{"formula": "LiAl(CO3)2·10H2O", "sg": "P-1", "xc": "r²SCAN+rVV10", "volume per atom [Å^3/atom]": 7.2}
{"formula": "Fe2NiO4", "sg": "Ima2", "xc": "r²SCAN+U", "shear modulus [GPa]": 74, "Young's modulus [GPa]": 196, "observed": "Fe2NiO4 (Fd-3m): shear modulus = 73.4 GPa (polycrystal, 298 K), Young's modulus = 180 GPa"}
{"formula": "BCCeCsO6", "sg": "P2/c", "xc": "r²SCAN+rVV10", "shear modulus [GPa]": 24, "Young's modulus [GPa]": 63.9}
{"formula": "O5Sn3", "sg": "P21/c", "xc": "r²SCAN+rVV10", "volume per atom [Å^3/atom]": 13.6}
{"formula": "Cr2Ga4Lu(112) surface", "sg": "I4/mmm", "xc": "DFT (PBEsol)", "γ_surf [J/m2]": 1.53}
{"formula": "SrFe2O3(OH)2·9H2O", "sg": "P-1", "xc": "r²SCAN+rVV10", "volume per atom [Å^3/atom]": 8.5}
{"formula": "MoO7V2", "sg": "P21/c", "xc": "r²SCAN+U+rVV10", "ρ_calc [g cm⁻³]": 4.79, "energy above the lowest-energy combination of other phases [meV atom⁻¹]": 33}
{"formula": "Ag2As4SiZn3", "sg": "Pmma", "xc": "r²SCAN+rVV10", "volume per atom [Å^3/atom]": 20.2}